{"formula": "BeIn2SnAs2P2", "sg": "C2", "xc": "DFT-LDA", "volume per atom [Å^3/atom]": 23}
{"formula": "HfTiGe2O8", "sg": "I-4", "case": "at 8 GPa", "xc": "PET-OMat-S (machine-learned potential)", "volume per atom [Å^3/atom]": 10}
{"formula": "SrBeSbH", "sg": "P3m1", "case": "-1.5% uniaxial strain along [0001]", "xc": "HSE06 hybrid DFT", "lowest zone-center optical phonon frequency (negative if imaginary) [1/cm]": 125.2}
{"formula": "NaIr2", "sg": "Fd-3m", "case": "on the lattice of NaPt2", "xc": "MS-PBEl", "N(E) within ~0.2 eV of E_F [states/eV per atom]": 1.816}